Calculated properties

formula & space group & system & method & result \\
\hline
WMoCr & P3m1 & - & DFT (PBEsol) & electronic DOS in a window of about ±0.4 eV centered on the Fermi energy 0.611 states/eV per atom \\
Pd$_{3}$Ni & No. 139 & $\mathrm{Co_{Ni}}$ defect, on 1 of 8 sublattice sites & DFT (PBEsol) & electronic DOS in a window of about ±0.4 eV centered on the Fermi energy 1.484 states/eV per atom; spin polarisation near the Fermi level -43.04 %; total spin moment per cell 14.55 μB; highest spin moment of any atom 2.155 μB \\